compound	space group	case	method	remark	energy difference ΔE with respect to the R3 arrangement having 100% dissimilar-atom pairs [meV/atom]
Al$_{2}$GaYO$_{6}$	R32	R3 configuration, 75% heteroatomic pairs	PBEsol	doubtful: it includes the strain energy of another functional's geometry	16.07
BiAlSc$_{2}$O$_{6}$	R3	R3 configuration, 25% heteroatomic pairs	MACE-MPA-0+D3(BJ) (machine-learned potential)	-	-39.10